* SnSi<sub>7</sub>GeC (space group Cm, #8): MACE-MPA-0 (machine-learned potential) bulk modulus B 70 GPa
* Bi<sub>3</sub>ZnMg<sub>3</sub>K (space group R3m, #160): PET-OMat-S (machine-learned potential) bulk modulus B 23 GPa
* Bi<sub>2</sub>Pt<sub>2</sub>HfMg (space group I-42d, #122): PET-OMat-S (machine-learned potential) bulk modulus B 92 GPa
* SbTeSe (space group C2/m, #12): PET-OMAD-S (machine-learned potential) bulk modulus B 30 GPa